We ran r²SCAN+rVV10 on anatase-phase TiO₂ in which 1 Ga and 1 Ta replace Ti atoms in a cell of 8 formula units (relaxed to zero stress, lowest-energy configuration sampled) (remark: this method missed its lab check; these methods wrongly put other TiO2 phases below rutile) and found that its energy relative to the rutile phase is 11.1 meV per formula unit. We ran r²SCAN+rVV10 on a vacuum-separated HfO₂ (111) slab containing 8 cation planes and constructed from the non-centrosymmetric orthorhombic structure (space group Pca2_1) (4 adsorbed H₂O per face in a 45 Å² cell, negative face given 1 H⁺ taken from the positive face, polar direction c) (remark: not checked against measurements) and found that its mean bond length of OH bound to 2 cations (at the polarization's positive face) is 2.17 Å, its mean Bader charge of OH bound to 2 cations (at the polarization's positive face) is -0.69 e, its mean bond length of H2O bound to 1 cation (at the polarization's positive face) is 2.28 Å and its mean Bader charge of H2O bound to 1 cation (at the polarization's positive face) is -0.01 e. We ran LAK on r²SCAN geometries on an O atom (neighbours In at 2.12 Å (which has 5 O), In at 2.13 Å (5 O), In at 2.23 Å (6 O), In at 2.62 Å (6 O); 3.22 Å from the defect) at an O vacancy (charge +1; the missing O was bonded to 4 In; nearest metals In at 2.2 Å, In at 2.2 Å, In at 2.3 Å, In at 2.7 Å and In at 3.8 Å) in a-InGaZnO (In:Ga:Zn = 4:1:1) (remark: a learned potential made the glass; it may ionize in a larger cell; this form is never the stable one in HSE06) and found that its net s spin on the atom (in its PAW sphere) is 0.006 electrons and its net p spin on the atom (in its PAW sphere) is 0.041 electrons. We ran r²SCAN+rVV10 on rescaled PBEsol geometries on B-steps, running along a close-packed direction with triangular microfacets, on the (111) surface of CoSi₂ (cubic fluorite, unreconstructed, terrace termination: full Si-Co-Si layer, step height: one layer, vicinal plane: (553), terrace width: 14.1 Å, edge: lowest in PBEsol energy at midpoint μ, least coordinated edge atom: Co (CN 6), edge composition: stoichiometric) (remark: this method missed its lab check) and found that its step formation energy per period is 675 meV and its step formation energy per length is 179.9 meV/Å. We ran r²SCAN+rVV10 on tetragonal ZrO₂:Ca,Nb (P42/nmc, 3.12% Ca and 6.25% Nb relative to all cations) (no applied stress, one SQS realization with cell contents Zr₂₉Nb₂CaO₆₄) (remark: this method missed its lab check) and found that its mean static permittivity (at fixed strain) is 43.8, its lowest principal static permittivity (at fixed strain) is 20.6, its middle principal static permittivity (at fixed strain) is 52.9 and its highest principal static permittivity (at fixed strain) is 58.0. When the gas-phase DEA pathway from Ga(O₂CH)₂ to the fragment anion O₂CH⁻ and its neutral counterpart Ga(O₂CH) is calculated with PBE0-D3(BJ)//ωB97X-D3(BJ) (remark: not checked against measurements), the thermochemical threshold energy at 0 K is -1.07 eV. We ran DFT-r2SCAN on a Ga atom (bonded to 6 O; 3.97 Å from the defect) at an O vacancy holding two H (charge 0; as two H on metals; the missing O was bonded to 4 In; nearest metals In at 1.9 Å, In at 2.4 Å, In at 2.6 Å, In at 3.5 Å and In at 3.6 Å) in a-InGaZnO (In:Ga:Zn = 2:1:1) (remark: such values missed their lab check; a learned potential made the glass; includes a lasting rearrangement of the glass; the sign means little, as η is near 1) and found that its quadrupole coupling C_Q of ⁷¹Ga is 6.7 MHz and its field-gradient asymmetry η is 0.90. We ran DFT-HSE06 on Tc_{Si} in zincblende Si₀.₅Ge₀.₅ (space group No. 216) (chemically ordered alloy, total spin moment of 1 μ_B in the 0 charge state and 0 μ_B in the -1 charge state) (remark: such values missed their lab check) and found that its relaxation energy (charge 0, from the geometry of charge -1) is 0.06 eV, its Huang Rhys factor (charge 0, from the geometry of charge -1) is 2.2, its effective phonon energy (charge 0, along the 0/-1 configuration coordinate) is 25 meV, its relaxation energy (charge -1, from the geometry of charge 0) is 0.06 eV, its Huang Rhys factor (charge -1, from the geometry of charge 0) is 2.2 and its effective phonon energy (charge -1, along the 0/-1 configuration coordinate) is 26 meV. We ran r²SCAN+rVV10//rev-vdW-DF2 on the bond scission of adsorbed Ir(CH₂CHCH₂) that gives Ir(CH₂CHCH)* and H* on iridium (111) (remark: the same calculation in rev-vdW-DF2 missed its lab check) and found that its activation barrier from the adsorbed reactant is 0.84 eV. When the etch step *MoF2 + *F → MoF3(g) (the Mo is an adatom, and takes F from the terrace) on Mo(110) with 3.6 F per nm² on its terrace (1.12 nm² cell) is calculated with RPBE//r²SCAN+rVV10 (remark: not checked against measurements; the open-shell product is less sure), the reaction energy (to the separated products) is 3.38 eV. We ran DFT-PBEsol on Ru substituting for Al at the Σ9 (221)[1-10] symmetric tilt grain boundary in CsCl-type RuAl (one antisite atom per 0.80 nm²) (remark: not checked against measurements) and found that its Rice-Wang change in the work of separation per antisite atom (negative if embrittling) (antisite atom at its most stable site on either fracture surface) is 0.36 eV. When Bi_{W} in 2H-WSe₂ (space group No. 194) is calculated with DD-RSH-CAM, the distance from the Bi atom to its nearest neighbour, Se (charge +1) is 2.71 Å, the displacement of the Bi atom from the lattice site (charge +1) is 0.08 Å, the distance from the Bi atom to its nearest neighbour, Se (charge 0) is 2.70 Å, the displacement of the Bi atom from the lattice site (charge 0) is 0.24 Å, the distance from the Bi atom to its nearest neighbour, Se (charge -1) is 2.72 Å and the displacement of the Bi atom from the lattice site (charge -1) is 0.25 Å.